Simulation summary

the spin-polarised Bethe-Salpeter equation (on G0W0's levels from HSE06) predicts that Mo₃(P₂O₇)₂ in No. 2 has an energy of the lowest d-d exciton by the Bethe-Salpeter equation of 1.55 eV.